Simulation summary

crystal, case, functional, remark, ΔE_ads for the molecularly adsorbed state (negative = stable) [eV]
"AlN(0001) fully covered by NH₂ and NH₃ in a 3:1 ratio, one per top Al site", "butylphosphonic acid adsorbed, 1.00 nm² supercell", r²SCAN+rVV10, not checked against measurements; the polar slab has an unscreened field, -1.08
W(110) (clean surface), "H2O adsorbed on a full inhibitor layer of bis(dimethylamino)dimethylsilane (bound by SiMe2(NMe2)2 → SiC4H12N* + C2H6N*; 1.3 per nm²), 1.48 nm² supercell", optB88-vdW//r²SCAN+rVV10, r2SCAN+rVV10 missed its lab check on layers' densities and losses, -0.20
amorphous HfO2 with 6.7 OH per nm², "MoCl5 adsorbed, 1.19 nm² cell", ωB97M-V//r²SCAN+rVV10, not checked against measurements; includes a rearrangement of the surface; one patch of a glass that a learned potential made, -3.12
Ru(0001) (clean surface), "(cyclopentadienyl)tris(dimethylamido)hafnium adsorbed on a full inhibitor layer of 1,3-dimethylimidazol-2-ylidene (bound by IMe → C5H7N2* + ½ H2; 3.8 per nm²), less one molecule per cell,, 1.57 nm² supercell", optB88-vdW//r²SCAN+rVV10, not checked against measurements, -1.31